## Ge3Si2C (space group Cm)
SCAN results
near-Fermi-level density of states (DOS, window half-width ≈ 0.2 eV): 0.064 states/eV per atom

## SnGeAs2 (space group I-42d)
r²SCAN results
remark: doubtful: it relaxed to a cell whose proportions differ from the given one's by over 8%
near-Fermi-level density of states (DOS, window half-width ≈ 0.2 eV): 0.284 states/eV per atom

## B20 CrGe (space group P213)
rSCAN results
near-Fermi-level density of states (DOS, window half-width ≈ 0.2 eV): 0.537 states/eV per atom
spin polarisation near the Fermi level: -39.09 %
largest atomic spin magnetic moment: 2.089 Bohr magnetons

## Co3Ru4Mo (space group Cmm2, orthorhombic), at 1.5 gigapascals
OFR2 results
near-Fermi-level density of states (DOS, window half-width ≈ 0.2 eV): 1.014 states/eV per atom
spin polarisation near the Fermi level: -2.76 %
largest atomic spin magnetic moment: 0.921 Bohr magnetons

## SnTi2SSe5 (space group Cm, monoclinic)
SCAN+rVV10 results
near-Fermi-level density of states (DOS, window half-width ≈ 0.2 eV): 0.172 states/eV per atom

## GaMn3 (space group Fm-3m, cubic)
GGA-PBEsol results
remark: not the ground state
near-Fermi-level density of states (DOS, window half-width ≈ 0.2 eV): 1.387 states/eV per atom
⟨vF⟩: 1.530 10⁵ m/s
spin polarisation near the Fermi level: 29.55 %
largest atomic spin magnetic moment: 1.172 Bohr magnetons
experiment: GaMn3 (D0_22, I4/mmm): ordered moment = 3.29 μB (for Mn, 2b site, total magnitude, tilted 21 deg from c-axis, neutron diffraction)

## HfZr (space group P-6m2), +1% biaxial strain in the (0001) plane
rSCAN results
near-Fermi-level density of states (DOS, window half-width ≈ 0.2 eV): 0.773 states/eV per atom
⟨vF⟩: 3.764 10⁵ m/s
energy difference ΔE with respect to the unstrained lattice: 2.704 meV per atom
mean in-plane normal stress in the tension-positive convention: 1.931 GPa

## ZnRu4Mn3 (space group R-3m, rhombohedral)
GGA-PBEsol results
near-Fermi-level density of states (DOS, window half-width ≈ 0.2 eV): 0.753 states/eV per atom
spin polarisation near the Fermi level: 59.82 %
largest atomic spin magnetic moment: 2.684 Bohr magnetons